Formula	Symmetry	Case	Functional	Remark	Electron effective mass m* [mₑ]
CsRbKP	F-43m	-	TASK	-	0.44
monoclinic BaAlGaO4	Cc	-	r²SCAN	-	0.43
tetragonal MgLi2SnTe4	I-4	-	r²SCAN	doubtful	0.61
monoclinic Zn6TaV3O16	Cm	-	GGA-PBEsol	doubtful	3.88
Hf3ZrO8	Pm	-	AM05	-	0.96
rhombohedral AlB4P3As2	R3m	-	GFN1-xTB (tight binding)	-	0.44
cubic TaIrSi	F-43m	-	TPSS	-	0.25
orthorhombic K2Pd3Te4	Fmmm	-	HLE17	-	0.55
tetragonal Mg3Hg2Se5	I-4m2	-	HLE17	-	0.20
trigonal KTlO2	P-3m1	-	LDA	-	0.30
K2HgSe	Fm-3m	-	GGA-PBEsol	-	0.36
rhombohedral Al5P2As3	R3m	-	r²SCAN	-	0.32
orthorhombic Al3As2Sb	Imm2	-	GGA-PBEsol	-	0.32
monoclinic Au2MgSiO4	C2/m	-	r²SCAN	-	0.34
tetragonal Ag2AlBSe4	I-4	-	LDA	-	0.13
SrPbHgO2ICl	Cm	-	mBJ	-	1.43
cubic KNaLiAlH6	F-43m	-	r²SCAN	-	0.50
RbKPdCl4	Pmmm	-	r²SCAN	-	1.18
SrCaMgPSb	Cmc21	-	GGA-PBEsol	-	0.30
monoclinic Ag2ZnSiSTe3	Cm	-	rMS-RPBEl	-	0.10
monoclinic Ba3MoO6	C2/m	-	GGA-PBEsol	-	0.81
trigonal Sn3SeS5	P3m1	-	rVV10	-	0.36
monoclinic MgCu2SiS3Se	Cm	-	r2SCAN+SOC	-	0.25
rhombohedral Ge5STe4	R-3m	-	LDA	doubtful: the gap is so narrow that the bands may be inverted	0.03
rhombohedral CdAsSe3	R-3	-	HSE06+D3(BJ)	-	0.20
trigonal ScTlGeBr6	P312	-	GLLB-SC	doubtful	3.31
monoclinic zinc chromate (ZnCrO4)	P2/c	-	LDA+U	-	1.04
BaSrBiAsO6	R3	-	GGA-PBEsol	-	0.37
rhombohedral Pb3Sn2SeTe4	R-3m	-	r²SCAN	doubtful	0.14
NaLiS	P4/nmm	-	LDA	-	0.31
rhombohedral zinc silicon nitride (ZnSiN2)	R-3m	+2.4% [0001] uniaxial strain, lateral dimensions fixed	mBJ	-	0.48
rhombohedral Mg4S3O5	R3	-	BLYP	doubtful	1.53